DFT results

We ran r2SCAN+rVV10//PBE0-D3(BJ) on the gas-phase reaction SiH3CH2CHCH2 → CH2CCH2 + SiH4 (remark: not checked against measurements) and found that its molar enthalpy of reaction at 298 K is 155.1 kJ mol⁻¹.